Q: What does DFT-r2SCAN give for SnPbZrTiO6 (Pmm2) (remark: doubtful: it includes the strain energy of another functional's geometry)?
A: The E_form is -2.62 eV per atom.